Crystal  Functional  Remark  Thermodynamic threshold (T = 0 K) [eV]
gas-phase dissociative ionization e⁻ + SeCl(SMe) → SeCl⁺ + SMe + 2 e⁻  B2GP-PLYP-D3(BJ)//ωB97X-D3(BJ)  not checked against measurements  11.68
gas-phase ion-pair production with cation rearrangement (e⁻ + ZrCl3(NSi2H6) → ZrCl3⁻ + NSi2H6⁺ + e⁻)  B2GP-PLYP-D3(BJ)//ωB97X-D3(BJ)  not checked against measurements; a ground state's spin is unsure; spin-contaminated  9.26